Computed values

Ca2HfH8 (P-3m1)
functional: r²SCAN
volume: 9 Å³/atom

GaGeCO6 (P-1)
functional: r2SCAN+rVV10
volume: 14 Å³/atom

ZrSe4 (P21)
functional: r2SCAN+rVV10
volume: 24 Å³/atom

Fr6Te2S (I4/mmm)
functional: r2SCAN+rVV10
volume: 56 Å³/atom

NiFeO2(OH)2 (Cc)
functional: r2SCAN+U
volume: 8 Å³/atom

CaIrO3F (P63/mmc)
functional: r²SCAN
volume: 15 Å³/atom

Ti4MnIn2Ga (P4/mmm)
functional: r²SCAN
volume: 17 Å³/atom

Cr5B2 (Cmmm)
functional: r²SCAN
volume: 10 Å³/atom

CsNiO2 (Cmce)
functional: r2SCAN+U
volume: 19 Å³/atom

Zn2GeSe4 (I-4)
functional: HSE
volume: 24 Å³/atom

CsIn4Bi3 (R-3c)
functional: r2SCAN+rVV10
volume: 38 Å³/atom

Mg3TaO5 (Cm)
functional: r²SCAN
volume: 11 Å³/atom

Li5N (C2/c)
functional: r²SCAN
volume: 16 Å³/atom

Ti3BC (Cmcm)
functional: r²SCAN
volume: 12 Å³/atom

Mg3SnP2Se2 (P1)
functional: r2SCAN+rVV10
volume: 25 Å³/atom

MnTiIrO6 (P-31m)
functional: r2SCAN+U
volume: 10 Å³/atom